{"compound": "ligand-exchange equilibrium [Ti(C2H3O2)(OH)3(H2O)] + C2H4O2 ⇌ [TiO(C2H3O2)2(H2O)2] + H2O in water", "system": "ligand, in any protonation state: acetate", "method": "ωB97M-V/SMD//B3LYP-D4 with 12 explicit outer waters plus a DLPNO-CCSD(T) correction found without them", "remark": "not checked against measurements, and ωB97M-V/SMD's mean absolute error on binding constants is 1.8 log units", "log_10 K (25 °C)": 11.6}
{"compound": "reaction of [Ge(OH)6]²⁻ with C2H4O2 in water to give [Ge(C2H3O2)(OH)5]²⁻ and H2O", "system": "ligand, in any protonation state: acetate", "method": "PBE0-D3(BJ)/SMD//B3LYP-D4 with no outer waters", "remark": "not checked against measurements, and ωB97M-V/SMD's mean absolute error on binding constants is 8.1 log units", "log_10 K (25 °C)": 7.0}
{"compound": "ligand-exchange equilibrium [TiF(OH)3(H2O)2] + HF ⇌ [TiF2(OH)2(H2O)2] + H2O in water", "method": "PBE0-D3(BJ)/SMD//B3LYP-D4 with no outer waters", "remark": "not checked against measurements, and ωB97M-V/SMD's mean absolute error on binding constants is 8.1 log units", "log_10 K (25 °C)": 10.2}
{"compound": "the aqueous equilibrium [SiO2(OH)2]²⁻ + C6H8O7 ⇌ [Si(C6H5O7)(OH)3]²⁻ + H2O", "system": "ligand, in any protonation state: citrate", "method": "ωB97M-V/SMD//B3LYP-D4 with 12 explicit outer waters", "remark": "not checked against measurements, and ωB97M-V/SMD's mean absolute error on binding constants is 1.8 log units", "log_10 K (25 °C)": 13.9, "ΔG°_rxn(25 °C) [kJ/mol]": -79.6}
{"compound": "[TaO(OH)3(H2O)2](aq) + C5H2F6O2 ⇌ [Ta(C5HF6O2)(OH)4](aq) + 2 H2O", "system": "ligand, in any protonation state: hexafluoroacetylacetonate", "method": "r2SCAN-D4/SMD//B3LYP-D4 with 12 explicit outer waters", "remark": "not checked against measurements, and ωB97M-V/SMD's mean absolute error on binding constants is 1.8 log units", "log_10 K (25 °C)": 9.0}
{"compound": "conversion of [WO2Cl(OH)2(H2O)]⁻ to [WO2Cl2(OH)(H2O)]⁻ in water that consumes one Cl⁻ and one H⁺ and releases one H2O", "method": "PBE0-D3(BJ)/SMD//B3LYP-D4 with no outer waters and a literature proton hydration energy", "remark": "not checked against measurements, and ωB97M-V/SMD's mean absolute error on binding constants is 8.1 log units", "log_10 K (25 °C)": 6.2}
{"compound": "aqueous ligand substitution [SbF2(OH)2]⁻ + HF → [SbF3(OH)]⁻ + H2O", "method": "PBE0-D3(BJ)/SMD//B3LYP-D4 with 12 explicit outer waters", "remark": "not checked against measurements, and ωB97M-V/SMD's mean absolute error on binding constants is 1.8 log units", "log_10 K (25 °C)": 1.7}
{"compound": "the aqueous equilibrium [B(OH)4]⁻ + C3H4O4 ⇌ [B(C3H2O4)(OH)2]⁻ + 2 H2O", "system": "ligand, in any protonation state: malonate", "method": "ωB97M-V/SMD//B3LYP-D4 with 12 explicit outer waters plus a DLPNO-CCSD(T) correction found without them", "remark": "not checked against measurements, and ωB97M-V/SMD's mean absolute error on binding constants is 1.8 log units", "log_10 K (25 °C)": 8.0}
{"compound": "ligand-exchange equilibrium [WO2(OH)2(H2O)2] + H3PO4 ⇌ [WO2(H2PO4)(OH)(H2O)2] + H2O in water", "system": "ligand, in any protonation state: phosphate", "method": "ωB97M-V/SMD//B3LYP-D4 with 12 explicit outer waters", "remark": "not checked against measurements, and ωB97M-V/SMD's mean absolute error on binding constants is 1.8 log units", "log_10 K (25 °C)": 1.1, "ΔG°_rxn(25 °C) [kJ/mol]": -6.3}
{"compound": "ligand exchange [VO2(H2O)4]⁺ + H2O2 → [VO(O2)(H2O)4]⁺ + H2O in water", "system": "ligand, in any protonation state: peroxide", "method": "r2SCAN-D4/SMD//B3LYP-D4 with 12 explicit outer waters", "remark": "not checked against measurements, and ωB97M-V/SMD's mean absolute error on binding constants is 1.8 log units", "log_10 K (25 °C)": 8.3}
{"compound": "formation of [TeCl3(OH)(H2O)] and H2O from [TeCl2(OH)2(H2O)], Cl⁻ and H⁺ in aqueous solution", "method": "r2SCAN-D4/SMD//B3LYP-D4 with 12 explicit outer waters", "remark": "not checked against measurements, and ωB97M-V/SMD's mean absolute error on binding constants is 1.8 log units", "log_10 K (25 °C)": -3.0}
{"compound": "aqueous ligand substitution [MoOF3(OH)(H2O)]⁻ + HF → [MoOF4(H2O)]⁻ + H2O", "method": "r2SCAN-D4/SMD//B3LYP-D4 with no outer waters", "remark": "not checked against measurements, and ωB97M-V/SMD's mean absolute error on binding constants is 8.1 log units", "log_10 K (25 °C)": 6.8}
{"compound": "ligand-exchange equilibrium [Ti(OH)4(H2O)2] + CH2O2 ⇌ [TiO(CHO2)(OH)(H2O)3] + H2O in water", "system": "ligand, in any protonation state: formate", "method": "ωB97M-V/SMD//B3LYP-D4 with 12 explicit outer waters plus a DLPNO-CCSD(T) correction found without them", "remark": "not checked against measurements, and ωB97M-V/SMD's mean absolute error on binding constants is 1.8 log units", "log_10 K (25 °C)": 13.4}
{"compound": "the aqueous equilibrium [ReO3(OH)(H2O)] + Cl⁻ + H⁺ ⇌ [ReO3Cl(H2O)2]", "method": "ωB97M-V/SMD//B3LYP-D4 with 12 explicit outer waters", "remark": "not checked against measurements, and ωB97M-V/SMD's mean absolute error on binding constants is 1.8 log units; a species may have a lower form", "log_10 K (25 °C)": -3.0, "ΔG°_rxn(25 °C) [kJ/mol]": 16.9}
{"compound": "the aqueous equilibrium [Hf(OH)4(H2O)2] + C4H6O6 ⇌ [Hf(C4H3O6)(OH)(H2O)3] + 2 H2O", "system": "ligand, in any protonation state: L-tartrate", "method": "LC-ωPBE-D3(BJ)/SMD//B3LYP-D4 with no outer waters", "remark": "not checked against measurements, and ωB97M-V/SMD's mean absolute error on binding constants is 8.1 log units", "log_10 K (25 °C)": 11.0}
{"compound": "ligand-exchange equilibrium [HfF2(OH)2(H2O)2] + HF ⇌ [HfF3(OH)(H2O)2] + H2O in water", "method": "ωB97M-V/SMD//B3LYP-D4 with 12 explicit outer waters", "remark": "not checked against measurements, and ωB97M-V/SMD's mean absolute error on binding constants is 1.8 log units", "log_10 K (25 °C)": 10.1, "ΔG°_rxn(25 °C) [kJ/mol]": -57.9}